Simulation summary

Q: What does r2SCAN give for H<sub>6</sub>LaTh<sub>2</sub> in I4/mmm?
A: The density is 7.97 g/cm^3, the formation energy with respect to competing phases is 1 meV atom⁻¹, the cohesive energy is 3.95 eV/atom and the total DOS at the Fermi energy is 0.20 per eV per atom.

Task: estimate the PBEsol result for MoTc2Ga in Fm-3m.
Answer: density 10.49 g/cm^3, formation energy with respect to competing phases 96 meV atom⁻¹ and total DOS at the Fermi energy 0.80 per eV per atom

Task: estimate the r2SCAN result for InGaSe3S2 in Cc.
Answer: density 4.32 g/cm^3, formation energy with respect to competing phases 60 meV atom⁻¹ and cohesive energy 3.16 eV/atom

Task: estimate the r2SCAN+rVV10 result for Ag<sub>3</sub>Cd<sub>3</sub>Ga<sub>11</sub>Te<sub>20</sub> in R3.
Answer: density 5.87 g/cm^3, formation energy with respect to competing phases 40 meV atom⁻¹ and cohesive energy 2.97 eV/atom

Task: estimate the r2SCAN result for AsBHf<sub>2</sub> in P6<sub>3</sub>/mmc.
Answer: density 10.91 g/cm^3, formation energy with respect to competing phases 79 meV atom⁻¹, cohesive energy 6.41 eV/atom and total DOS at the Fermi energy 0.27 per eV per atom

Task: estimate the r2SCAN result for AlN in P3m1.
Answer: density 3.27 g/cm^3, formation energy with respect to competing phases 14 meV atom⁻¹ and cohesive energy 5.82 eV/atom
Measurements on AlN (P63mc) find a density of 3.3 g/cm³ (ceramic, 99% purity) and a cohesive energy of 263.6 kcal/mol.

Task: estimate the r2SCAN result for MnFe3Ge2 in P21/m.
Answer: density 7.97 g/cm^3, cohesive energy 4.18 eV/atom and total DOS at the Fermi energy 0.495 per eV per atom

Task: estimate the r2SCAN+U result for Cu2MoO4 in R-3.
Answer: density 4.66 g/cm^3 and formation energy with respect to competing phases 37 meV atom⁻¹

Task: estimate the PBEsol result for Co<sub>2</sub>HfRuSb<sub>4</sub>SrTaV in R3m.
Answer: density 8.89 g/cm^3 and formation energy with respect to competing phases 37 meV atom⁻¹

Task: estimate the r2SCAN result for Ba<sub>2</sub>BeTe<sub>3</sub> in Pnma.
Answer: density 5.26 g/cm^3, formation energy with respect to competing phases 70 meV atom⁻¹ and cohesive energy 3.95 eV/atom

Task: estimate the r2SCAN+rVV10 result for Li<sub>4</sub>P<sub>3</sub>YZn in R3m.
Answer: density 3.22 g/cm^3, formation energy with respect to competing phases 28 meV atom⁻¹ and cohesive energy 3.53 eV/atom

Task: estimate the HSE06 result for Li2NiSi2 in I41/amd.
Answer: density 2.65 g/cm^3 and formation energy with respect to competing phases 93 meV atom⁻¹

Task: estimate the r2SCAN result for CaCu<sub>15</sub>Y<sub>2</sub> in P6/mmm.
Answer: density 7.41 g/cm^3, formation energy with respect to competing phases 1 meV atom⁻¹, cohesive energy 3.98 eV/atom and total DOS at the Fermi energy 0.44 per eV per atom

Q: What does r2SCAN give for trigonal SmEr₉Bi₂Pt₂Sn₇Ge₃O₄₂ in P3̄m1?
A: The density is 8.62 g/cm^3 and the formation energy with respect to competing phases is 25 meV atom⁻¹.

Q: What does r2SCAN give for C<sub>3</sub>Hf<sub>2</sub>Ti in P-3m1?
A: The density is 10.40 g/cm^3, the formation energy with respect to competing phases is 41 meV atom⁻¹, the cohesive energy is 7.75 eV/atom and the total DOS at the Fermi energy is 0.12 per eV per atom.

Q: What does r2SCAN give for ordered Sr<sub>4</sub>BeGe<sub>0.5</sub>Si<sub>2.5</sub>B<sub>2</sub>O<sub>14</sub> in P2?
A: The density is 4.00 g/cm^3, the formation energy with respect to competing phases is 37 meV atom⁻¹ and the cohesive energy is 6.24 eV/atom.